C<sub>6</sub>S<sub>4</sub>I<sub>4</sub> (P-1) by r2SCAN+rVV10 => m<sub>h</sub>* along a 1.1 mₑ
Gd<sub>6</sub>WO<sub>12</sub> (R-3) by DFT (r2SCAN) => bandgap pressure coefficient α<sub>P</sub> -18.7 meV/GPa, theoretical dE_g/d ln V 2.82 eV, theoretical a<sub>V</sub> (lowest direct gap) 2.84 eV, relative change in magnetic moment per unit volumetric strain, (dM/M)/(dV/V) 0.02, bulk modulus −V(∂P/∂V) 150 GPa
LaZrPd<sub>2</sub> (P4/mmm) by DFT (r2SCAN) => interband contribution to ε<sub>2</sub> at 0.5 eV 50, interband contribution to ε<sub>2</sub> at 0.75 eV 36, interband contribution to ε<sub>2</sub> at 1 eV 27, interband contribution to ε<sub>2</sub> at 1.25 eV 19, interband contribution to ε<sub>2</sub> at 1.5 eV 15, interband contribution to ε<sub>2</sub> at 2 eV 14
SrLaIn<sub>6</sub> (P4/mmm) by DFT (r2SCAN) => formation energy -0.48 eV atom⁻¹
Y6Si2SeS3 (C2/m) by DFT (r2SCAN) => orbital-resolved DOS at E<sub>F</sub> for Y 4d (eV⁻¹ per Y atom) 0.43, orbital-resolved DOS at E<sub>F</sub> for Si 3p (eV⁻¹ per Si atom) 0.12, orbital-resolved DOS at E<sub>F</sub> for Se 4p (eV⁻¹ per Se atom) 0.066, orbital-resolved DOS at E<sub>F</sub> for S 3p (eV⁻¹ per S atom) 0.051
Sc<sub>4</sub>MgC<sub>2</sub>Sb (P-6m2) by DFT (r2SCAN) => g(E<sub>F</sub>) 0.32 per eV per atom
Hf6VRh5 (Pmmn) by DFT (r2SCAN) => average volume per atom 17.5 Å³ per atom
K4AgAuP2 (C2/m) by hybrid DFT (HSE06) => theoretical E<sub>gap</sub> 1.65 eV